DFT results

Within r2SCAN+rVV10, Si(111) with a full OH monolayer on the surface Si atoms, after 2.6 nm⁻² of the OH have been replaced by Cl (1.15 nm² surface cell) (remark: this method missed its lab check on level shifts) is found to have a valence band maximum of the slab's upper half relative to vacuum of -5.07 eV and a LUMO energy of the top half of the slab with respect to the vacuum level of -3.93 eV.
Within HSE06//r2SCAN+rVV10, β-Si3N4(0001) with 6.0 OH and 6.0 NH per nm², after adsorbing 5.3 HCl per nm² (1.50 nm² cell) (remark: a rebuilt layer, which a real surface needn't reach; the starting surface has a lower form) is found to have a valence band maximum of the slab's upper half relative to vacuum of -7.79 eV and a LUMO energy of the top half of the slab with respect to the vacuum level of -1.59 eV.